DFT results

Compound  Symmetry  System  Theory  Remark  Result
In2NSb  R3m  -0.75% uniaxial strain along [11-20]  PET-OMat-S (machine-learned potential)  -  elastic strain energy 0.033 meV atom⁻¹; longitudinal stress in uniaxial tension (+) or compression (−) -0.078 GPa
MnBi2Te4  R-3m  +4.5% uniaxial strain along [11-20]  PET-OMat-S+D3(BJ) (machine-learned potential)  not the ground state  elastic strain energy 7.834 meV atom⁻¹; longitudinal stress in uniaxial tension (+) or compression (−) 1.830 GPa
CoPdSbAs  Pmm2  +1.2% biaxial strain in the (001) plane  r²SCAN  -  elastic strain energy 2.723 meV atom⁻¹; average of the two in-plane principal stresses (tension taken as positive) 1.977 GPa
Ag3PS4  Pmn2_1  (001) plane strained biaxially by +1.2%  SevenNet-0 (machine-learned potential)  -  elastic strain energy 1.885 meV atom⁻¹; average of the two in-plane principal stresses (tension taken as positive) 0.642 GPa